formula, symmetry, method, volume per atom [Å^3/atom]
Ca3Cu2Ge2, Pbcm, r²SCAN, 21